| Formula | System | Method | Remark | N 1s BE shift relative to the average over 3 N atoms with 2 C and one Zr neighbor in free ZrCp(NMe2)3 molecules [eV] | Initial-state part of the N 1s shift (relative to N bonded to 2 C and Zr in gaseous ZrCp(NMe2)3, a mean over 3 such atoms) [eV] | Final-state (screening) part of the N 1s shift (relative to N bonded to 2 C and Zr in gaseous ZrCp(NMe2)3, a mean over 3 such atoms) [eV] |
|---|---|---|---|---|---|---|
| a-HfO₂ functionalized with OH at 6.7 groups/nm² | N atom (bonded to 2 C and Zr, and to Hf of the surface) of intact adsorbed ZrCp(NMe2)3, at a coverage of 0.84/nm² | r2SCAN ΔSCF on r2SCAN+rVV10 geometries | not checked against measurements; one small patch, and a learned potential made the glass; a bond of the surface opens | -0.23 | 0.58 | -0.81 |